Simulation summary

## Be2WTa2 [P4/mbm]
DFT (r2SCAN) results
g(EF): 0.40 per eV per atom